DFT results

[r2SCAN] quartz (SiO2) in P3221, No. 154, Bi incorporated on the Si sublattice, charge +1, atom: Si with 4 O at 1.60 to 1.67 Å, 3.3 Å from the defect: Bader charge of Si (ground state) = 3.22 e, change in the Bader charge of Si (from the perfect crystal) = -0.01 e
[HSE06 on r²SCAN geometries] amorphous InGaZnO4 (cooled at 3 K/ps), O atom (bonded to 2 In and 2 Ga; 2.11 Å from the defect) at an O vacancy holding two H (charge 0; as two H on metals; the missing O was bonded to 3 Ga; nearest metals Ga at 1.6 Å, Ga at 2.1 Å, Ga at 2.8 Å, Ga at 2.9 Å and Zn at 3.3 Å) (remark: such values missed their lab check; a learned potential made the glass; includes a lasting rearrangement of the glass): quadrupole coupling C_Q of ¹⁷O = -2.23 MHz
[rev-vdW-DF2] CCCHCCC adsorbed on Mo(321) (remark: this method missed its lab check): formation energy (against CH4(g) and H2(g)) = 5.87 eV
[optB88-vdW//rev-vdW-DF2] CH3NH2 adsorbed on Ru/Si-terminated CsCl-type RuSi(110) (remark: the same calculation in rev-vdW-DF2 missed its lab check on binding energies): harmonic free energy of adsorption at 10 Pa (200 °C) = 0.12 eV, harmonic free energy of adsorption at 10 Pa (300 °C) = 0.37 eV, harmonic free energy of adsorption at 10 Pa (400 °C) = 0.61 eV
[ωB97M(2)//PBE0-D3(BJ)] gas-phase reaction [PbH2]2 → 2 PbH2 (remark: not checked against measurements): dissociation enthalpy at 298 K = 137.1 kJ/mol
[HSE06 on r²SCAN+rVV10 geometries] tetragonal (P42/nmc) ZrO2 with Fe on 18.8% of the cation sites and compensating vacancies on 4.69% of the O sites, stress-free, one quasi-random Zr26Fe6O61 cell (remark: not checked against measurements; the tetragonal cell is distorted, and is tetragonal only on average; an electronic state is unsure): highest filled level relative to the polar Pca21 phase's (aligned at the anions) = -0.08 eV, lowest empty level relative to the polar Pca21 phase's (aligned at the anions) = 0.02 eV
[r2SCAN] Ge(100)-(2×1), with one SH and one H on each dimer, and every SH on the same side of the row, recoil ejection of SH from the surface, whole SH group kicked along the outward surface normal, 1 S–Ge bond to the surface, group's S atom 0.23 Å below the topmost atom, 1.28 nm² cell, 0 K (remark: this method missed its lab check on differences between elements' cohesive energies): frozen-atom removal energy (to take neutral SH far away with every atom frozen) = 2.97 eV
[CCSD(T)//ωB97X-D3(BJ)] gas-phase dissociative ionization e⁻ + InH2(OiPr) → InH(OiPr) + H⁺ + 2 e⁻ (remark: not checked against measurements): thermochemical threshold energy at 0 K = 16.56 eV